Computed values

tetragonal Th2Bi3Te (P4mm, no. 99)
functional: r2SCAN+rVV10
magnetic moment per atom: 0.00 μ_B/atom

2H-SnS2
functional: r2SCAN+rVV10
density: 4.39 g cm⁻³
energy relative to the most stable decomposition products: -86 meV atom⁻¹
E_coh: 3.73 eV atom⁻¹
experimental value: density 4.5 g/cm³ (hexagonal), cohesive energy 3.49 eV per atom (heats of formation)

trigonal BaMg2P2 (P-3m1, no. 164), temperature: 300, grain: 50
functional: Boltzmann equation in PET-MAD, on a structure that the potential relaxed and DFT didn't
MLIP-BTE ⟨κ_lat⟩ at room temperature: 6.24 W/mK
lattice contribution to the thermal conductivity at room temperature, maximum over all directions (Boltzmann transport, machine-learnt potential): 6.73 W/mK
lattice thermal conductivity along the least conductive direction at room temperature (BTE, machine-learned potential): 5.27 W/mK
κph anisotropy ratio (max/min, 300 K, MLFF + BTE): 1.28
Tr(κL)/3 of the isotope-pure crystal at room temperature from the phonon Boltzmann equation with an ML interatomic potential: 6.34 W/mK
average phonon linewidth as a percentage of frequency at room temperature from a BTE calculation with a machine learning potential (MLP): 1.18 %

monoclinic CaEuB12O8N8 (C2, no. 5), temperature: 300
functional: Boltzmann equation in r2SCAN
remark: without scattering by spins
BTE-calculated mean phonon thermal conductivity κph at room temperature using the r²SCAN functional: 7.91 W/mK
lowest directional κL at room temperature (r2SCAN): 1.95 W/mK
κL,max/κL,min (r2SCAN, 300 K): 8.8

rhombohedral Na2LiMgB6C6 (R3, no. 146)
functional: linear response in r2SCAN
electron-phonon coupling constant λ: 0.91

rhombohedral SrZnSn2O6 (R3, no. 146)
functional: DFT-HSE06
cell volume per atom: 12.9 A^3/atom

tetragonal Li3MgPd2H12 (P-4m2, no. 115)
functional: DFT-r2SCAN
bulk modulus B0: 42 GPa

orthorhombic Li2BeGeS4 (Pna2_1, no. 33)
functional: Boltzmann equation in r2SCAN
wave-like tunneling fraction of the lattice thermal conductivity at room temperature from the Boltzmann transport equation with r2SCAN: 2.07 %
r2SCAN Boltzmann-transport lattice thermal conductivity anisotropy (highest/lowest direction) at room temperature: 1.53
lattice thermal conductivity along the least conductive direction at room temperature (BTE, r2SCAN): 8.25 W/mK
⟨Γ/ω⟩ (phonon BTE, r2SCAN, 300 K): 0.92 %
average κL (r2SCAN, 300 K): 9.9 W/mK